DFT results

At the r2SCAN+U level, NiSnO3 (R-3) shows a net spin moment of 0.00 μB per atom. At the HSE06 level, witherite (barium carbonate) (Pnma, no. 62) shows a net spin moment of 0.00 μB per atom. According to r2SCAN, CuIn2PSe2 (I-4m2) has a net spin moment of 0.00 μB per atom. At the HSEsol level, Tl2SeCl4 (P4/mmm) shows a net spin moment of 0.00 μB per atom. According to r2SCAN, Er₂Si₄CN₆ (P2₁/c, no. 14) (remark: 4f moments left out) has a net spin moment of 0.00 μB per atom. At the r2SCAN+rVV10 level, cadmium beryllium sulfide (CdBeS₂) (Pna2₁, no. 33) shows a net spin moment of 0.00 μB per atom. At the r2SCAN+rVV10 level, zirconium oxysulfide (P2₁3, no. 198) shows a net spin moment of 0.00 μB per atom. According to r2SCAN+U, V2SiO4 (Fd-3m) has a net spin moment of 0.00 μB per atom. At the B3LYP level, PbZr2O6 (P-31m) shows a net spin moment of 0.00 μB per atom. At the r2SCAN level, Sr₄Ag₃Zn intermetallic (Pmm2, no. 25) shows a net spin moment of 0.00 μB per atom. According to r2SCAN+rVV10, Hf2ZrO (Cc) has a net spin moment of 0.00 μB per atom. According to r2SCAN, Ti3Ge (Cmcm) (remark: the magnetic order is undecided) has a net spin moment of 0.00 μB per atom. At the HSE06 level, tetragonal barium molybdate shows a net spin moment of 0.00 μB per atom. At the r2SCAN+rVV10 level, ditantalum silicide (Pnma, no. 62) shows a net spin moment of 0.00 μB per atom. According to r2SCAN+rVV10, rubidium samarium selenide (RbSmSe₄) (P4/nbm, no. 125) (remark: 4f moments left out) has a net spin moment of 0.00 μB per atom. At the r2SCAN level, K₂GeSi₆O₁₅ (P-1, no. 2) shows a net spin moment of 0.00 μB per atom.